DFT results

## A-type La$_2$O$_3$, Va$_{O}$-Hf$_{La}$ complex, charge -3, spin 1, on the O site with 4 La at a mean 2.39 Å, about Cs symmetry, nucleus: La with 7 O at 2.36 to 2.79 Å, 3.69 Å from the atom with the most spin
HSE results
remark: hardly checked against measurements for such a metal; the ground state is unsure; the orbital term is left out, and may be large; the isotropic part lacks core polarization
¹³⁹La isotropic hyperfine coupling constant: 81.3 MHz
lanthanum-139 axial hyperfine parameter b (with A∥ = a + 2b): 9.53 MHz